First-principles data

- TiGe₂O₆ (#162): SevenNet-0 (machine-learned potential) stiffness matrix element C44 125.2 GPa, Poisson's ratio νH in the Hill approximation 0.268, polycrystalline P-wave velocity 8.031 km/s, vt (polycrystal) 4.519 km/s, elastic-constant Debye temperature TD 696.7 K
- GaAl₃N₃As (#6): r2SCAN calculated density 4.196 g/cm3, avg. NN distance rNN 1.975 Å, a-axis lattice constant 5.795 Å, b 3.307 Å, cell length c 5.860 Å, β (conventional cell) 109.4 deg
- Cu₂GeTe₃ (#44): r2SCAN N(E) within ~0.2 eV of EF 0.155 states/eV per atom
- Ag₂Ga₃ (#164): RPA@r2SCAN heat of formation 0.11 eV/atom